| formula | symmetry | case | method | remark | result |
|---|---|---|---|---|---|
| zinc-blende AlAs | F-43m | K on Al's site | DD-RSH-CAM | not converged with the cell's size | (0/−1) acceptor level above the valence band 0.98 eV; (0/−1) acceptor level below the conduction band 1.26 eV; (−1/−2) double acceptor level above the valence band 1.67 eV; (−1/−2) double acceptor level below the conduction band 0.56 eV |
| c-BN | - | tungsten-on-boron substitution (W_B) | r2SCAN with HSE06 band edges | spin-orbit coupling matters here, and is left out; less sure for a partly filled d or f shell; the host's gap may be too narrow | (+1/0) donor level above the valence band 4.42 eV; (+1/0) donor level below the conduction band 1.37 eV |
| interstitial O in amorphous In-Ga-Zn oxide (In:Ga:Zn = 3:1:2) | - | at a site where it rests at charge 0 as a peroxide ion, with O bonded to Ga at 1.89 Å, In at 2.25 Å, and O bonded to In at 2.29 Å, In at 2.31 Å | r2SCAN | a learned potential made the glass; not checked against measurements, and a related check on crystals missed; one site in one model | (0/−2) transition level above the valence band 0.50 eV |
| zeta-Nb2O5 | - | silicon-on-niobium substitution (Si_Nb) | r2SCAN with HSE06 band edges | the host's gap is unsure; the carriers probably lie mostly on the host's atoms; this method missed its lab check | (+3/−1) transition level above the valence band 1.53 eV; (+3/−1) transition level below the conduction band 2.53 eV |
| rutile MgF2 | P42/mnm | Zr on Mg's site | r2SCAN with HSE06 band edges | less sure for a partly filled d or f shell; the host's gap may be too narrow | (+1/0) donor level above the valence band 7.79 eV; (+1/0) donor level below the conduction band 1.68 eV |
| O4SiZr | I4_1/amd, tetragonal | gadolinium-on-zirconium substitution (Gd_Zr) | HSE06 | a lower state may be missing; the host's gap may be too narrow; not checked against measurements; 4f levels left out | (+1/−1) transition level above the valence band 0.38 eV; (+1/−1) transition level below the conduction band 6.07 eV |
| oxygen interstitial defect in a-In-Zn-O, In/Zn = 1/3 | - | at a site where it rests at charge 0 as a peroxide ion, with O bonded to Zn at 2.06 Å, Zn at 2.06 Å, In at 2.40 Å, and O bonded to Zn at 1.96 Å, Zn at 2.16 Å, Zn at 2.24 Å | r2SCAN | a learned potential made the glass; not checked against measurements, and a related check on crystals missed; one site in one model; includes a lasting rearrangement of the glass | (0/−2) transition level above the valence band 0.48 eV |
| atomic hydrogen adsorbed on a freestanding monolayer of gray arsenic | - | - | rev-vdW-DF2 | such values missed their lab check | (+1/0) donor level above the valence band 0.47 eV; (+1/0) donor level below the conduction band 1.09 eV; position of the +1/0 defect transition level relative to E_vac -5.02 eV; (0/−1) acceptor level above the valence band 1.23 eV; (0/−1) acceptor level below the conduction band 0.33 eV; position of the 0/-1 defect transition level relative to E_vac -4.26 eV |